First-principles data

Formula; Symmetry; System; Functional; Remark; Result
Ag5Al; -; film with its surfaces parallel to the (11-20) planes, ~9 Å thick ({110} of the parent cubic lattice), outermost Ag replaced by Au; HISS; doubtful; DOS within ~0.2 eV of EF 0.309 states/eV per atom
WMo; Cmme; (010) surface, 6.7 Å film; r2SCAN; -; DOS within ~0.2 eV of EF 0.848 states/eV per atom
(11-20)-oriented Ru5Ni3 surface; No. 187; d_slab = 4.0 Å; GAM; -; DOS within ~0.2 eV of EF 1.953 states/eV per atom
(101)-oriented CuAl5 surface; No. 123; d_slab = 10.9 Å; HSE06; doubtful; DOS within ~0.2 eV of EF 0.362 states/eV per atom
Pd5Se4; P21/c; (001) surface, 10.8 Å film; vdW-DF2; -; DOS within ~0.2 eV of EF 0.426 states/eV per atom
(100)-oriented ZrTiCu surface; No. 129; d_slab = 4.6 Å; HSE06; -; DOS within ~0.2 eV of EF 0.926 states/eV per atom
(010)-oriented MnVSb2O8 surface; No. 65; d_slab = 9.8 Å; r2SCAN; -; "DOS within ~0.2 eV of EF 0.186 states/eV per atom; electron spin polarization in an energy window around EF 99.87 %; maximum site-projected spin moment 3.691 Bohr magnetons"
TaNbWMo; P4mm; -; HSE06; -; "DOS within ~0.2 eV of EF 0.595 states/eV per atom; mean Fermi velocity ⟨vF⟩ 7.487 10⁵ m/s"
TlInSe; -; film with its surfaces parallel to the (100) planes, ca. 11 Å thick, in the ordered crystal's own setting; v2-sregTM; -; DOS within ~0.2 eV of EF 0.136 states/eV per atom
Y2RhSi2; No. 127; -; r2SCAN; -; DOS within ~0.2 eV of EF 0.475 states/eV per atom
(100)-oriented SrCu2As2 surface; No. 129; d_slab = 6.4 Å; optPBE-vdW; -; DOS within ~0.2 eV of EF 0.457 states/eV per atom
Ca2Mg2Cu; -; (11-20) film, about 8 Å thick (on the ordered crystal's own axes), with Sr for the outermost Ca; AM05; -; DOS within ~0.2 eV of EF 0.807 states/eV per atom